Calculations on Sc4SiSe3 (I4/mmm) with DFT (r2SCAN) yield a percent change of axes for 1 percent of volume (a) of 0.30 and a percent change of axes for 1 percent of volume (c) of 0.39.

Calculations on CaNi4B (P6/mmm) with DFT (r2SCAN) yield a percent change of axes for 1 percent of volume (a) of 0.38 and a percent change of axes for 1 percent of volume (c) of 0.24.

Calculations on AgBO2 (I-42d) with DFT (r2SCAN) yield a percent change of axes for 1 percent of volume (a) of 0.30 and a percent change of axes for 1 percent of volume (c) of 0.40.

With DFT (r2SCAN), we obtain for Zn2SeS (R3m) a percent change of axes for 1 percent of volume (a) of 0.34 and a percent change of axes for 1 percent of volume (c) of 0.33.

With DFT (r2SCAN), we obtain for MnCo2Ga3 (P4/mmm) a percent change of axes for 1 percent of volume (a) of 0.34 and a percent change of axes for 1 percent of volume (c) of 0.33.

With DFT (r2SCAN), we obtain for SrGeV2O8 (C2/c) a percent change of axes for 1 percent of volume (a) of 0.57, a percent change of axes for 1 percent of volume (b) of 0.06 and a percent change of axes for 1 percent of volume (c) of 0.54.

With DFT (r2SCAN), we obtain for cementite-type Cr3C a percent change of axes for 1 percent of volume (a) of 0.20, a percent change of axes for 1 percent of volume (b) of 0.23 and a percent change of axes for 1 percent of volume (c) of 0.57.

With r²SCAN+rVV10, we obtain for SrMg5Sb4 (P-3m1) a percent change of axes for 1 percent of volume (a) of 0.31 and a percent change of axes for 1 percent of volume (c) of 0.37.

With r²SCAN+rVV10, we obtain for AgCdGaTe3 (Cm) a percent change of axes for 1 percent of volume (a) of 0.31, a percent change of axes for 1 percent of volume (b) of 0.39 and a percent change of axes for 1 percent of volume (c) of 0.28.

Calculations on BaNd2PtO5 (P4/mbm) with DFT (r2SCAN) yield a percent change of axes for 1 percent of volume (a) of 0.36 and a percent change of axes for 1 percent of volume (c) of 0.29.

Calculations on YRu2Ge2 (I4/mmm) with DFT (r2SCAN) yield a percent change of axes for 1 percent of volume (a) of 0.30 and a percent change of axes for 1 percent of volume (c) of 0.40.

With DFT (r2SCAN), we obtain for weberite-type Ca2Sb2O7 a percent change of axes for 1 percent of volume (a) of 0.29, a percent change of axes for 1 percent of volume (b) of 0.32 and a percent change of axes for 1 percent of volume (c) of 0.39.

Calculations on PbMgF6 (R-3) with DFT (r2SCAN) yield a percent change of axes for 1 percent of volume (a) of 0.54 and a percent change of axes for 1 percent of volume (c) of -0.07.

Calculations on BaYb2NiO5 (Immm) with r²SCAN+U yield a percent change of axes for 1 percent of volume (a) of 0.30, a percent change of axes for 1 percent of volume (b) of 0.37 and a percent change of axes for 1 percent of volume (c) of 0.33.

Calculations on monoclinic ZnMoO4 with DFT (r2SCAN) yield a percent change of axes for 1 percent of volume (a) of 0.32, a percent change of axes for 1 percent of volume (b) of 0.50 and a percent change of axes for 1 percent of volume (c) of 0.18.

With DFT (r2SCAN), we obtain for CoZn13 (C2/m) a percent change of axes for 1 percent of volume (a) of 0.24, a percent change of axes for 1 percent of volume (b) of 0.43 and a percent change of axes for 1 percent of volume (c) of 0.33.

Calculations on NiAs-type CrSb with DFT (r2SCAN) yield a percent change of axes for 1 percent of volume (a) of 0.28 and a percent change of axes for 1 percent of volume (c) of 0.43.

Calculations on MgZn2-type LuRe2 with DFT (r2SCAN) yield a percent change of axes for 1 percent of volume (a) of 0.33 and a percent change of axes for 1 percent of volume (c) of 0.34.

With DFT (r2SCAN), we obtain for LaBiO3 (R3c) a percent change of axes for 1 percent of volume (a) of 0.15 and a percent change of axes for 1 percent of volume (c) of 0.70.

Calculations on Ti4C3N (R-3m) with DFT (r2SCAN) yield a percent change of axes for 1 percent of volume (a) of 0.33 and a percent change of axes for 1 percent of volume (c) of 0.33.

With DFT (r2SCAN), we obtain for Cu3Sn (P63/mmc) a percent change of axes for 1 percent of volume (a) of 0.40 and a percent change of axes for 1 percent of volume (c) of 0.21.

With r²SCAN+rVV10, we obtain for 2H-MoSeS (P6_3mc) a percent change of axes for 1 percent of volume (a) of 0.13 and a percent change of axes for 1 percent of volume (c) of 0.75.

Calculations on Tb5Ge3C (P6_3/mcm) with DFT (r2SCAN) yield a percent change of axes for 1 percent of volume (a) of 0.28 and a percent change of axes for 1 percent of volume (c) of 0.44.

Calculations on Zr2Ir (I4/mcm) with DFT (r2SCAN) yield a percent change of axes for 1 percent of volume (a) of 0.28 and a percent change of axes for 1 percent of volume (c) of 0.44.

Calculations on ZnSe2O5 (Pbcn) with DFT (r2SCAN) yield a percent change of axes for 1 percent of volume (a) of 0.28, a percent change of axes for 1 percent of volume (b) of 0.21 and a percent change of axes for 1 percent of volume (c) of 0.51.

Calculations on Y2Pd2In (P4/mbm) with DFT (r2SCAN) yield a percent change of axes for 1 percent of volume (a) of 0.30 and a percent change of axes for 1 percent of volume (c) of 0.40.

Calculations on L10 MnPd (P4/mmm) with DFT (r2SCAN) yield a percent change of axes for 1 percent of volume (a) of 0.40 and a percent change of axes for 1 percent of volume (c) of 0.20.

Calculations on BiO2 (C2/c) with DFT (r2SCAN) yield a percent change of axes for 1 percent of volume (a) of 0.22, a percent change of axes for 1 percent of volume (b) of 0.12 and a percent change of axes for 1 percent of volume (c) of 0.45.

With r²SCAN+rVV10, we obtain for FeSb2Se4 (C2/m) a percent change of axes for 1 percent of volume (a) of 0.20, a percent change of axes for 1 percent of volume (b) of 0.10 and a percent change of axes for 1 percent of volume (c) of 0.63.

With r²SCAN+rVV10, we obtain for CdIn4Sb4Se (R3m) a percent change of axes for 1 percent of volume (a) of 0.33 and a percent change of axes for 1 percent of volume (c) of 0.34.

Calculations on MoAl5 (P6322) with DFT (r2SCAN) yield a percent change of axes for 1 percent of volume (a) of 0.35 and a percent change of axes for 1 percent of volume (c) of 0.29.

Calculations on AlSiP3 (Pnma) with DFT (r2SCAN) yield a percent change of axes for 1 percent of volume (a) of 0.27, a percent change of axes for 1 percent of volume (b) of 0.29 and a percent change of axes for 1 percent of volume (c) of 0.43.